First-principles data

compound & symmetry & case & theory & modulus of rigidity [GPa] & Young's modulus E [GPa] \\
\hline
ThFe4As12 & Im-3, no. 204 & - & r²SCAN & 107.7 & 254 \\
Ba2ZnAl3Si4 & P-4m2 & no spin & r²SCAN & 18 & 48 \\